Formula & Symmetry & System & Functional & Remark & Result \\
\hline
W$_{2}$MoTa$_{3}$B$_{6}$ & C2, monoclinic & - & DFT (PBEsol) & - & computed bandgap energy 0.0 eV \\
A15 Ti3Ir & Pm-3n & - & DFT-LDA & - & E$_{form}$ -0.6 eV atom⁻¹ \\
Ti6PtSn2 & P-62m & - & optB86b-vdW & - & atomic volume 18 Å³/atom \\
CdPd$_{5}$P & P4/mmm, tetragonal & - & r2SCAN+rVV10+SOC & - & N(E) within ~0.2 eV of E$_{F}$ 0.320 states/eV per atom \\
Al$_{4}$In$_{3}$P$_{7}$ & R3m, rhombohedral & on the lattice of In3Al4As7 & DFT (PBEsol) & without LO-TO splitting & highest Γ-point phonon frequency 411 cm⁻¹ \\
VRbI$_{3}$ & P6$_{3}$/mmc, hexagonal & - & r2SCAN meta-GGA & not the ground state & conduction-band effective mass 1.94 m_e \\
Nb$_{2}$Mg$_{2}$O$_{7}$ & C2/m, monoclinic & - & SevenNet-0 (machine-learned potential) & without LO-TO splitting & highest Γ-point phonon frequency 891 cm⁻¹ \\
Na$_{4}$KBr$_{5}$ & R$\bar{3}$m, rhombohedral & - & DFT (PBEsol) & - & min. optical phonon freq. at Γ (imag. as negative) 38.16 cm⁻¹; mean high-frequency relative permittivity 2.878; directionally averaged long-wavelength refractive index 1.696; double refraction (n$_{e}$ − n$_{o}$) 0.004 \\
TeSePtS$_{6}$ & Cm, monoclinic & - & HSE06+D3(BJ) & - & E$_{form}$ -0.1 eV atom⁻¹ \\
diantimony pentoxide & Fdd2, orthorhombic & -2% biaxial strain in the (001) plane & r2SCAN meta-GGA & doubtful: two programs disagree under PBEsol & perpendicular strain ε$_{⊥}$ along the (001) normal 2.819 % \\
Mg$_{4}$BeSe$_{3}$Te$_{2}$ & Imm2, orthorhombic & - & DFT-LDA & - & atomic volume 26 Å³/atom \\
Sr2CdBi2 & Cmc21 & - & DFT (PBEsol) & - & min. optical phonon freq. at Γ (imag. as negative) 38.84 cm⁻¹ \\
InNb$_{8}$ & Fmmm, orthorhombic & - & DFT (PBEsol) & - & atomic volume 18 Å³/atom \\
Pd$_{5}$CuAs & P4/mmm, tetragonal & - & SevenNet-0 (machine-learned potential) & - & atomic volume 16 Å³/atom \\
InAuZr & P6$_{3}$mc, hexagonal & - & r2SCAN+SOC & - & computed bandgap energy 0.0 eV \\
manganese(II) telluride & Cmc2$_{1}$, orthorhombic & - & SevenNet-0 (machine-learned potential) & doubtful & maximum zone-centre vibrational frequency of the computational cell 166.5 cm⁻¹ \\